First-principles data

We ran TASK on La2Y5Hf6N15 [Cm, No. 8] and found that its calculated Eg,dir^TASK − Eg,fund^TASK is 0.32 eV.